First-principles data

HfZrTa$_{3}$NbC$_{6}$ (Cm), +0.75% uniaxial strain along [001] / r²SCAN / average volume per atom 12 Å3/atom
GeSi$_{5}$C$_{6}$ (P31m), +0.5% biaxial strain in the (10-10) plane / LDA / average volume per atom 10 Å3/atom